First-principles data

At the PBE0@PBE level, ZnLi₂Ge₂O₆ in P2, no. 3 shows a calculated band gap of 5.41 eV. According to GGA-PBEsol, a neutral vacancy on the P sublattice (site 4 of 5) in AlGa₂In₂P₅ in Cm, no. 8 (supercell of 30 atoms) (remark: doubtful: the moment doesn't fit the electron count, so bands are partly filled on this k-mesh) has a net spin moment of the cell of 0.618 μB and a largest spin moment on one atom of 0.047 μB. At the optB86b-vdW level, sidorenkite (MnNa₃CPO₇) shows an electron effective mass of 0.54 m_e. At the GGA-PBEsol level, the AlZr₂N MAX phase (10-10) surface (5.6 Å thick film) shows a work function of 4.10 eV. At the MACE-MPA-0 (machine-learned potential) level, a two-dimensional (2D) nanosheet of InP in P4/nmm, no. 129 (layer count 1) (remark: doubtful: it includes the strain energy of another functional's geometry) shows a cleavage energy of -0.16 J/m2. According to SevenNet-l3i5 (machine-learned potential), a neutral O vacancy (next to 4 Mg and 2 Zn) in MgZnO2 in C2/m (24-atom cell, from the pure elements) has a formation energy of 5.57 eV. At the r²SCAN level, Ta substituting for W (site 3 of 3) in W3Mo2N5 in Cm (16.7% Ta) shows a lattice constant a of 7.568 Å, a lattice constant b of 2.869 Å, a lattice constant c of 9.978 Å, a mean distance from the doped site to its 6 nearest neighbours of 2.181 Å and a change in volume per atom of 0.617 %. At the r²SCAN level, neutral interstitial S in ZnCdS₂ in P-4m2, no. 115 (supercell of 32 atoms) shows a largest shift of a host atom of 1.115 Å. According to PBE+D3(BJ), a sheet of ZnSiCS in R3m (1 layer) has a mean distance to the nearest neighbour of 1.955 Å, a height between the outermost atoms of 3.170 Å and a lattice constant a of 3.458 Å. According to r²SCAN, a neutral Mg vacancy in wurtzite MgTe in P63mc (under -0.5% of biaxial strain in the (0001) plane, 36-atom cell) has a net spin moment of the cell of 2 μB and a largest spin moment on one atom of 0.226 μB. According to optB88-vdW, the (11-20) surface of TlBiSeTe in R3m (8.7 Å film) has a calculated band gap of 0.81 eV. According to PBE+D3(BJ), the B1 KCl (001) surface (9.3 Å thick film) has an electron affinity of 1.19 eV. Measurements on KCl (Fm-3m) find an electron affinity of 0.413 eV. At the LDA level, a neutral vacancy on the K sublattice in VSc₃KP₄ in P-43m, no. 215 (supercell of 36 atoms) shows a mean outward shift of the defect site's first shell of neighbours of -0.127 Å and a largest shift of a host atom of 0.134 Å. According to r²SCAN, a neutral Ca vacancy in CaPd3O4 in Pm-3n (32-atom cell, from the pure elements) has a formation energy of 6.85 eV. According to GGA-PBEsol, Sn₄Ag₄La₃ in Immm, no. 71 has a density of states within about 0.4 eV of the Fermi level of 0.303 states/eV per atom. At the PET-OMAD-S (machine-learned potential) level, the Ga₄Ti₂Y (101) surface in I4/mmm, no. 139 (12.5 Å thick film) shows a surface energy of 1.37 J/m2. According to GGA-PBEsol, the In₃Mg (100) surface in I4/mmm, no. 139 (11.5 Å thick film) has a calculated band gap of 0.00 eV. At the GGA-PBE level, Ag incorporated on the Mg sublattice (site 1 of 3) in Mg₃PbSe₂Te₂ in R3m, no. 160 (on 1 of 12 sublattice sites) shows a lattice constant a of 4.145 Å, a lattice constant c of 41.77 Å, a mean distance from the doped site to its 6 nearest neighbours of 2.924 Å and a change in volume per atom of 0.039 %. According to r²SCAN, Ga₂AsCl in Pmn2₁, no. 31 has a volume of 26.4 Å³/atom. According to r²SCAN, InAl₃Ga₄Sb₈ in R3m, no. 160 (remark: doubtful: it includes the strain energy of another functional's geometry) has a formation energy of -0.23 eV/atom. According to PET-OMat-S (machine-learned potential), the 1T-NiTe₂ (10-11) surface (11.1 Å thick film) has a surface energy of 0.34 J/m2. According to LDA, a two-dimensional (2D) nanosheet of TiS₂ in P-3m1, no. 164 (number of layers: 3) (remark: doubtful) has a density of states within about 0.2 eV of the Fermi level of 0.183 states/eV per atom. At the EAM (force field) level, Mo₃WAl₂ in P2/m, no. 10 shows a bulk modulus of 162 GPa. At the HSE06@PBE level, the beta-Ge₃N₄ (0001) surface (4.7 Å thick film) shows a calculated smallest direct gap of 1.283 eV. According to LDA, the (100) surface of NbS2 in P42/mnm (12.0 Å film) has a density of states within about 0.2 eV of the Fermi level of 0.721 states/eV per atom. According to GGA-PBE, the fcc In (001) surface (16.8 Å thick film) has a work function of 3.79 eV. In the lab, In (I4/mmm) shows a work function of 4 eV. At the r²SCAN level, Tl incorporated on the Zn sublattice (site 1 of 3) in AlInZn₃O₆ in R3m, no. 160 (on 1 of 12 sublattice sites) (remark: doubtful) shows a net spin moment of the cell of 0.125 μB and a largest spin moment on one atom of 0.019 μB. According to PBE+D3(BJ), a neutral Ga-on-In antisite in Ga₃InSe₂S₂ in P3m1, no. 156 (supercell of 32 atoms) has a mean outward shift of the defect site's first shell of neighbours of -0.135 Å and a largest shift of a host atom of 0.160 Å. At the GGA-PBE level, half-Heusler CoMnSb in F-43m, no. 216 (remark: doubtful: the average over energy may be far from the value at the Fermi level itself, and can even change the other way) shows a spin polarisation near the Fermi level of 67.18 %. According to WC, Si₃Ge₂C₃ in Fmm2, no. 42 has a shear modulus (Hill average) of 116.5 GPa and a Young's modulus (Hill average) of 280.8 GPa. According to r²SCAN, a neutral vacancy on the Ge sublattice (next to 2 S and 1 Se) in a sheet of Ge₂SSe (supercell of 36 atoms) has a work function of 4.85 eV. At the GGA-PBE level, W₂MoO₉ in Cmmm, no. 65 (remark: doubtful: the gap is so narrow that the bands may be inverted) shows an electron effective mass of 0.24 m_e.